Within transition-state theory with Eckart tunneling on CCSD(T)//ωB97X-D3(BJ), the silyl-transfer reaction CuCl + SiH2Cl2 → Cu(SiHCl2) + HCl in the gas phase (remark: not checked against measurements; its basis overbinds saddles with such heavy atoms, so the barrier is probably too low) is found to have a log10 of the rate constant in cm³ molecule⁻¹ s⁻¹ (100 °C, high-pressure limit) of -23.3, a log10 of the rate constant in cm³ molecule⁻¹ s⁻¹ (200 °C, high-pressure limit) of -21.1, a log10 of the rate constant in cm³ molecule⁻¹ s⁻¹ (300 °C, high-pressure limit) of -19.6 and a log10 of the rate constant in cm³ molecule⁻¹ s⁻¹ (400 °C, high-pressure limit) of -18.5. the gas-phase insertion MoH2Cp2 + SiH2 → MoH(SiH3)Cp2 was studied in transition-state theory with Eckart tunneling on ωB97M-V//ωB97X-D3(BJ) (remark: this method missed its lab check on rates; in ωB97M-V at 300 °C it's limited by collisions, so only an upper bound; overstated, as the saddle lies below the reactants; may be far slower at low pressure), where its log10 of the rate constant in cm³ molecule⁻¹ s⁻¹ (100 °C, high-pressure limit) equals -9.4, its log10 of the rate constant in cm³ molecule⁻¹ s⁻¹ (200 °C, high-pressure limit) equals -9.3, its log10 of the rate constant in cm³ molecule⁻¹ s⁻¹ (300 °C, high-pressure limit) equals -9.4 and its log10 of the rate constant in cm³ molecule⁻¹ s⁻¹ (400 °C, high-pressure limit) equals -9.6. Within transition-state theory with Eckart tunneling on r2SCAN-D4//ωB97X-D3(BJ), the gas-phase protolysis TiCpCl3 + CH3OH → Ti(CH3O)CpCl2 + HCl (remark: the same calculation in ωB97M-V missed its lab check on rates) is found to have a log10 of the rate constant in cm³ molecule⁻¹ s⁻¹ (100 °C, high-pressure limit) of -19.0, a log10 of the rate constant in cm³ molecule⁻¹ s⁻¹ (200 °C, high-pressure limit) of -18.3, a log10 of the rate constant in cm³ molecule⁻¹ s⁻¹ (300 °C, high-pressure limit) of -17.8 and a log10 of the rate constant in cm³ molecule⁻¹ s⁻¹ (400 °C, high-pressure limit) of -17.4. the gas-phase reaction WF6 + SiH3NHSiH3 → W(N(SiH3)2)F5 + HF (second reactant: a molecular model of an imide bridge; surface modeled: silicon nitride) was studied in transition-state theory with Eckart tunneling on CCSD(T)//ωB97X-D3(BJ) (remark: not checked against measurements; its basis overbinds saddles with such heavy atoms, so the barrier is probably too low), where its log10 of the rate constant in cm³ molecule⁻¹ s⁻¹ (100 °C, high-pressure limit) equals -30.1, its log10 of the rate constant in cm³ molecule⁻¹ s⁻¹ (200 °C, high-pressure limit) equals -27.0, its log10 of the rate constant in cm³ molecule⁻¹ s⁻¹ (300 °C, high-pressure limit) equals -24.9 and its log10 of the rate constant in cm³ molecule⁻¹ s⁻¹ (400 °C, high-pressure limit) equals -23.4. Within transition-state theory with Eckart tunneling on ωB97M-V//ωB97X-D3(BJ), the gas-phase reaction Si(CH3)3(N(CH3)2) + C6H5OH → Si(CH3)3(OC6H5) + HN(CH3)2 (second reactant: a molecular model of a phenolic hydroxyl; surface modeled: an oxidised carbon mask, or a resist) (remark: not checked against measurements; part of the path wasn't followed, so the barrier may be higher) is found to have a log10 of the rate constant in cm³ molecule⁻¹ s⁻¹ (100 °C, high-pressure limit) of -23.2, a log10 of the rate constant in cm³ molecule⁻¹ s⁻¹ (200 °C, high-pressure limit) of -21.8, a log10 of the rate constant in cm³ molecule⁻¹ s⁻¹ (300 °C, high-pressure limit) of -20.9 and a log10 of the rate constant in cm³ molecule⁻¹ s⁻¹ (400 °C, high-pressure limit) of -20.2. Within transition-state theory with Eckart tunneling on CCSD(T)//ωB97X-D3(BJ), the protolytic elimination of HF from TiF4 + N2H4 to form Ti(NH2NH)F3 in the gas phase (remark: the same calculation in ωB97M-V missed its lab check on rates; its basis overbinds saddles with such heavy atoms, so the barrier is probably too low) is found to have a log10 of the rate constant in cm³ molecule⁻¹ s⁻¹ (100 °C, high-pressure limit) of -17.8, a log10 of the rate constant in cm³ molecule⁻¹ s⁻¹ (200 °C, high-pressure limit) of -17.0, a log10 of the rate constant in cm³ molecule⁻¹ s⁻¹ (300 °C, high-pressure limit) of -16.4 and a log10 of the rate constant in cm³ molecule⁻¹ s⁻¹ (400 °C, high-pressure limit) of -15.9. Within transition-state theory with Eckart tunneling on ωB97M-V//ωB97X-D3(BJ), the abstraction reaction IrCl3 + SiH3 → IrCl2 + SiH3Cl in the gas phase (remark: not checked against measurements; in ωB97M-V at 300 °C it's limited by collisions, so only an upper bound; overstated, as the saddle lies below the reactants; strong spin-orbit coupling is left out) is found to have a log10 of the rate constant in cm³ molecule⁻¹ s⁻¹ (100 °C, high-pressure limit) of -9.4, a log10 of the rate constant in cm³ molecule⁻¹ s⁻¹ (200 °C, high-pressure limit) of -9.3, a log10 of the rate constant in cm³ molecule⁻¹ s⁻¹ (300 °C, high-pressure limit) of -9.3 and a log10 of the rate constant in cm³ molecule⁻¹ s⁻¹ (400 °C, high-pressure limit) of -9.3. Within transition-state theory with Eckart tunneling on CCSD(T)//ωB97X-D3(BJ), the gas-phase abstraction AlF3 + CH3 → AlF2 + CH3F (remark: this method's rates of abstraction were about tenfold off measurements) is found to have a log10 of the rate constant in cm³ molecule⁻¹ s⁻¹ (100 °C, high-pressure limit) of -42.4, a log10 of the rate constant in cm³ molecule⁻¹ s⁻¹ (200 °C, high-pressure limit) of -36.0, a log10 of the rate constant in cm³ molecule⁻¹ s⁻¹ (300 °C, high-pressure limit) of -31.8 and a log10 of the rate constant in cm³ molecule⁻¹ s⁻¹ (400 °C, high-pressure limit) of -28.9. the vapor-phase conversion of MoF6 and SiH2Cl2 into MoHF5 and SiHCl2F by exchange of ligands was studied in transition-state theory with Eckart tunneling on ωB97M-V//ωB97X-D3(BJ) (remark: not checked against measurements), where its log10 of the rate constant in cm³ molecule⁻¹ s⁻¹ (100 °C, high-pressure limit) equals -27.0, its log10 of the rate constant in cm³ molecule⁻¹ s⁻¹ (200 °C, high-pressure limit) equals -24.4, its log10 of the rate constant in cm³ molecule⁻¹ s⁻¹ (300 °C, high-pressure limit) equals -22.8 and its log10 of the rate constant in cm³ molecule⁻¹ s⁻¹ (400 °C, high-pressure limit) equals -21.5. Within transition-state theory with Eckart tunneling on ωB97M-V//ωB97X-D3(BJ), the gas-phase ligand exchange Rh(cod)Cp + AlCl3 → Rh(cod)Cl + AlCpCl2 (cod: 1,5-cyclooctadiene) (remark: not checked against measurements; in ωB97M-V at 300 °C it's limited by the products' separation, so only an upper bound; overstated, as the saddle lies below the reactants) is found to have a log10 of the rate constant in cm³ molecule⁻¹ s⁻¹ (100 °C, high-pressure limit) of -26.3, a log10 of the rate constant in cm³ molecule⁻¹ s⁻¹ (200 °C, high-pressure limit) of -22.4, a log10 of the rate constant in cm³ molecule⁻¹ s⁻¹ (300 °C, high-pressure limit) of -19.8 and a log10 of the rate constant in cm³ molecule⁻¹ s⁻¹ (400 °C, high-pressure limit) of -18.0. the abstraction reaction Zn(CH3)2 + CH3 → Zn(CH2)(CH3) + CH4 in the gas phase was studied in transition-state theory with Eckart tunneling on r2SCAN-D4//ωB97X-D3(BJ), where its log10 of the rate constant in cm³ molecule⁻¹ s⁻¹ (100 °C, high-pressure limit) equals -16.7, its log10 of the rate constant in cm³ molecule⁻¹ s⁻¹ (200 °C, high-pressure limit) equals -15.9, its log10 of the rate constant in cm³ molecule⁻¹ s⁻¹ (300 °C, high-pressure limit) equals -15.3 and its log10 of the rate constant in cm³ molecule⁻¹ s⁻¹ (400 °C, high-pressure limit) equals -14.8. Within transition-state theory with Eckart tunneling on r2SCAN-D4//ωB97X-D3(BJ), the vapor-phase conversion of MoO2F2 and AlH3 into MoH(O)2F and AlH2F by exchange of ligands (remark: not checked against measurements; in ωB97M-V at 300 °C it's limited by collisions, so only an upper bound; overstated, as the saddle lies below the reactants; the pair may be trapped as a complex; a second search found a slower path, over a saddle) is found to have a log10 of the rate constant in cm³ molecule⁻¹ s⁻¹ (100 °C, high-pressure limit) of -9.4, a log10 of the rate constant in cm³ molecule⁻¹ s⁻¹ (200 °C, high-pressure limit) of -9.3, a log10 of the rate constant in cm³ molecule⁻¹ s⁻¹ (300 °C, high-pressure limit) of -9.3 and a log10 of the rate constant in cm³ molecule⁻¹ s⁻¹ (400 °C, high-pressure limit) of -9.2.